{"formula": "InGaZnO4 (R3m) with Se on 11.1% of the Ga sites (1.4×10²¹ cm⁻³)", "case": "crystal with Ga and Zn in separate layers, periodic array of neutral dopants, at the undoped r2SCAN lattice, site symmetry m, no spin-orbit coupling", "xc": "LAK on r2SCAN geometries", "remark": "not checked against measurements; another form is close in energy, and other methods may prefer it", "share of the conduction band edge on Se [%]": 2.7, "spin splitting of the conduction band edge (minority minus majority) [eV]": 0.023}